Ti₂AlGaO₆ in R3, +1.5% biaxial strain parallel to (0001) by PET-OMat-S (machine-learned potential) → strain energy per atom 5.344 meV/atom, direction-averaged in-plane stress σip (positive for tension) 5.801 GPa
Sc4COCl4, sheet, +3% biaxial strain in its plane by PET-MAD-S 1.6 (machine-learned potential) → strain energy per atom 16.93 meV/atom, mean in-plane stress (σxx + σyy)/2 (negative in compression) 4.293 N/m
Ag₅CuSn₂ in Pmm2, -3% biaxial strain parallel to (100) by PET-OMAD-S (machine-learned potential) → strain energy per atom 12.76 meV/atom, direction-averaged in-plane stress σip (positive for tension) -4.222 GPa
Ni4Si3Ge in Pm, +1% uniaxial strain along [100] by PBEsol → strain energy per atom 0.651 meV/atom, longitudinal stress in uniaxial tension (+) or compression (−) 1.839 GPa
ordered Sn₀.₅Ge₀.₅Te in Cm, -0.5% biaxial strain parallel to (100) by PBEsol → strain energy per atom 0.729 meV/atom, direction-averaged in-plane stress σip (positive for tension) -0.410 GPa
Sc2AlN3 in P-3m1, +2.4% uniaxial strain along [0001] by SevenNet-0 (machine-learned potential) → strain energy per atom 6.556 meV/atom, longitudinal stress in uniaxial tension (+) or compression (−) 8.495 GPa
CoNi3Si4 in R3, +1% uniaxial strain along [0001] by PET-MAD-S 1.6 (machine-learned potential) → strain energy per atom 0.403 meV/atom, longitudinal stress in uniaxial tension (+) or compression (−) 1.099 GPa
PdCo in R-3m, -2.25% biaxial strain in the (0001) plane by MACE-MPA-0 (machine-learned potential) (remark: not the ground state) → strain energy per atom 17.80 meV/atom, direction-averaged in-plane stress σip (positive for tension) -10.06 GPa
ordered Ge₁.₅Si₁.₅N₄ in P6̄, +1% biaxial strain parallel to (0001) by PBEsol → strain energy per atom 3.153 meV/atom, direction-averaged in-plane stress σip (positive for tension) 4.513 GPa
Nb₂Ti₆Si₇Ge in Pmmm, under +2.25% shear between [100] and [010] by PET-MAD-S 1.6 (machine-learned potential) → strain energy per atom 1.268 meV/atom, tangential stress 1.190 GPa
BiCl₃, ultrathin sheet, -0.8% in-plane uniaxial strain perpendicular to the shortest lattice vector by PBE → strain energy per atom 0.210 meV/atom, 2D uniaxial stress σ (positive in tension) -0.061 N/m
Ga5As4Sb in Cm, +1.5% uniaxial strain along [010] by GFN1-xTB (tight binding) → strain energy per atom 1.244 meV/atom, longitudinal stress in uniaxial tension (+) or compression (−) 1.038 GPa